inward diffusion of N at the Sc-terminated ScSi(010) surface, axes c < a < b, the most weakly bound atom of an adsorbed layer of 10.3 N atoms/nm² (6 per cell), with the others left on the surface, from its most stable site up to 2.15 Å deep to that 2.15 to 4.3 Å deep; r²SCAN+rVV10 + harmonic transition-state theory on rescaled rev-vdW-DF2 geometries and vibrations (remark: not checked against measurements); log10 of the rate constant in s⁻¹ (200 °C) -3.3; log10 of the rate constant in s⁻¹ (300 °C) -0.4; log10 of the rate constant in s⁻¹ (400 °C) 1.6
B diffusing outward at the Mo(111) surface, 1.9 B atoms/nm², from its most stable site 2.15 to 4.3 Å deep to that up to 2.15 Å deep; r²SCAN+rVV10 + harmonic transition-state theory on rescaled rev-vdW-DF2 geometries and vibrations (remark: not checked against measurements); log10 of the rate constant in s⁻¹ (200 °C) -4.0; log10 of the rate constant in s⁻¹ (300 °C) -1.0; log10 of the rate constant in s⁻¹ (400 °C) 1.1
amorphous LaAlO3, reaction La-O + CH3OH → La-OCH3 + H-O of one molecule with one La-O bond, at one 2.68 Å bond picked as typical, with the attacked La bonded to 6 O, and the leaving O to 1 Al and 3 La at angles of 92°, 100° and 141° to the bond; transition-state theory on r²SCAN+rVV10 (remark: not checked against measurements; a learned potential made the glass; other bonds change too; the search is unsure in glasses with a metal; the attacked bond doesn't fully break; no tunnelling or back reaction); log10 of the rate constant in s⁻¹ (once the molecule is beside the bond, 400 °C) 7.3; log10 of the rate per bond in s⁻¹ (in equilibrium with the gas at 1 bar, 400 °C) -17.6; log10 of the rate constant in s⁻¹ (once the molecule is beside the bond, 900 °C) 10.0; log10 of the rate per bond in s⁻¹ (in equilibrium with the gas at 1 bar, 900 °C) -8.8
non-crystalline GeSe, reaction Ge-Se + H2 → Ge-H + H-Se of one molecule with one Ge-Se bond, at one 2.53 Å bond picked for a low transition state, with the attacked Ge bonded to 2 Se and 1 Ge, and the leaving Se to 2 Ge at an angle of 99° to the bond; transition-state theory on r²SCAN+rVV10 (remark: not checked against measurements; a learned potential made the glass; may be several orders of magnitude too high; the highest of 2 saddles; a higher saddle may lie on the way; no tunnelling or back reaction); log10 of the rate constant in s⁻¹ (once the molecule is beside the bond, 25 °C) -1.6; log10 of the rate per bond in s⁻¹ (in equilibrium with the gas at 1 bar, 25 °C) -8.0
Si28B6P4O75 glass (a borophosphosilicate with Si, B and P in the atomic proportions 14:3:2), reaction P=O + HCl → P(Cl)-OH of one molecule with one P=O bond, at one 1.45 Å bond picked as typical, with the attacked P bonded to O at 1.45, O at 1.57, O at 1.57 and O at 1.58 Å, and the double bond's O to 1 P; transition-state theory on r²SCAN+rVV10 (remark: not checked against measurements; the glass is a bond-switching model; may be several orders of magnitude too high; no tunnelling or back reaction); log10 of the rate constant in s⁻¹ (once the molecule is beside the bond, 25 °C) -14.8; log10 of the rate per bond in s⁻¹ (in equilibrium with the gas at 1 bar, 25 °C) -14.8
oxygen in-diffusion at the Mo/Si-terminated tetragonal MoSi2(110) surface, 1.9 O atoms/nm², from its most stable site on the surface to that up to 2.15 Å deep; RPBE + harmonic transition-state theory on rescaled rev-vdW-DF2 geometries and vibrations (remark: not checked against measurements); log10 of the rate constant in s⁻¹ (200 °C) -13.1; log10 of the rate constant in s⁻¹ (300 °C) -8.4; log10 of the rate constant in s⁻¹ (400 °C) -5.2
silicon-rich hydrogenated amorphous silicon nitride (SiN:H) with 13% H (modelled as Si52N56H16), reaction Si-H + HBr → Si-Br + H2 of one molecule with one Si-H bond, at one 1.49 Å bond picked as typical, with the attacked Si bonded to 2 H and 2 N, and the leaving H to 1 Si; transition-state theory on r²SCAN+rVV10 (remark: not checked against measurements; the glass is a bond-switching model; may be several orders of magnitude too high; no tunnelling or back reaction); log10 of the rate constant in s⁻¹ (once the molecule is beside the bond, 25 °C) 9.2; log10 of the rate per bond in s⁻¹ (in equilibrium with the gas at 1 bar, 25 °C) -17.7
inward diffusion of B at the Al/Rh-terminated RhAl(110) surface, 1.3 B atoms/nm², from its most stable site on the surface to that up to 2.15 Å deep; RPBE + harmonic transition-state theory on rescaled rev-vdW-DF2 geometries and vibrations (remark: not checked against measurements; run without spin, though it may be magnetic); log10 of the rate constant in s⁻¹ (200 °C) 3.4; log10 of the rate constant in s⁻¹ (300 °C) 5.0; log10 of the rate constant in s⁻¹ (400 °C) 6.2